CoTe (cobalt(II) telluride) (P6₃/mmc) by GGA-PBEsol (remark: doubtful) => density of electronic states g(E) within roughly 0.2 eV on either side of the Fermi level 0.790 states/eV per atom, ab-plane unscreened plasma frequency 4.766 eV
GaBNP (P3m1), +3.6% biaxial strain in the (0001) plane, other dimensions held by GGA-PBEsol => average nearest-neighbour interatomic distance 1.805 Å, d_min(B–first shell) 1.582 Å, maximum distance from B to its first-shell neighbors 1.582 Å